First-principles data

- hexagonal As1 B1 Nb2 in P6₃/mmc, (112̄0) surface plane, 5.0 Å thick layer: PBEsol work function φ 4.2 eV
- monoclinic aluminum niobium oxide (AlNbO₄) in P2/c, (001) surface plane, 4.9 Å thick layer: HSE03 (remark: doubtful: it includes the strain energy of another functional's geometry) specific surface energy 1.2 J/m^2
- MgPb3Se2Te2 in R3m, Sb substituting for Se (next to 3 Mg and 3 Pb), 1 in 8: r2SCAN (remark: doubtful: the moment doesn't fit the electron count, so bands are partly filled on this k-mesh) net spin magnetic moment per cell 0.852 μ_B, largest on-site spin moment 0.220 μ_B
- BaZn2Bi2 in I4/mmm, (100) surface, 7.5 Å film: PBEsol work function φ 3.6 eV
- trigonal intermetallic CuAl₅ in P3̄m1, Ge(Al) defect (site 3 of 3), sublattice concentration 1/20: LDA (remark: doubtful: it includes the strain energy of another functional's geometry) energy of substitution 0.4 eV
- Mg8In3 in C2/m, (100) surface, 9.6 Å film: mBEEF (remark: doubtful) N(E) within ~0.2 eV of EF 0.551 states/eV per atom
- orthorhombic titanium vanadium silicide (TiV₂Si₆) in C222, Cr(V) defect, sublattice concentration 1/8: PBEsol N(E) within ~0.4 eV of EF 0.397 states/eV per atom
- tetragonal intermetallic Hf₂PdCu₂ in P4/mbm, Ni(Pd) defect, sublattice concentration 1/6: r2SCAN lattice parameter a 6.839 angstrom, unit-cell edge length c 3.449 angstrom, ⟨d⟩ from the doped site to its 4 NNs 2.691 angstrom, relative change in mean atomic volume -0.580 %
- InGa4PSb4 in R3m, neutral In-on-Sb antisite (site 2 of 4), 30-atom cell: HSE06 N(E) within ~0.4 eV of EF 0.183 states/eV per atom
- tetragonal Ag1 B1 Ge1 O4 in I4̄, (100) surface plane, 9.7 Å thick layer: optB86b-vdW theoretical energy band gap 1.5 eV
- tetragonal lanthanum rhodium aluminum silicide (La₂Rh₃AlSi₄) in P4̄m2, neutral Vac(Si) defect (site 2 of 3), 30-atom simulation cell, with respect to the elemental phases: WC (remark: doubtful: it includes the strain energy of another functional's geometry) E_form 2.2 eV
- monoclinic Cl2 Hf1 S2 in C2/m, freestanding sheet, thickness 1 layer: rev-vdW-DF2 cleavage energy Ecl 0.2 J/m^2
- Sc3Ru3BP2 in P-62m, (10-10) surface, 11.3 Å film: HSE06 work function φ 3.5 eV
- intermetallic TaNiAl₂, (110) slab, ca. 8 Å thick, in the ordered crystal's own setting, outermost Al sites occupied by Ga: r2SCAN N(E) within ~0.2 eV of EF 0.494 states/eV per atom
- CaSb2F12 in P-1, sheet, 1 layer: rVV10 cleavage energy Ecl 0.2 J/m^2
- TaRuRhGa in I-4m2, (100) surface, 6.2 Å film: HISS N(E) within ~0.2 eV of EF 0.655 states/eV per atom